* polar orthorhombic HfO2 (space group Pca21, No. 29), Ta on the Hf site (Ta_Hf), overall spin moment 0 μB when the defect charge is +1, 1 μB when it is 0: r2SCAN (remark: such values missed their lab check) emission width at 0 K (hole capture at charge 0) 0.52 eV
* 4H-SiC (space group P63mc, No. 186), Pt interstitial (Pt_i), overall spin moment 0 μB when the defect charge is +2, 1 μB when it is +1: r2SCAN (remark: such values missed their lab check) emission width at 0 K (electron capture at charge +2) 0.28 eV
* β-Si3N4, Ti interstitial (Ti_i), overall spin moment 3 μB when the defect charge is +1, 2 μB when it is 0: DD-r2SCAN (remark: one charge is never the lowest (negative U); such values missed their lab check) emission width at 0 K (hole capture at charge 0) 0.62 eV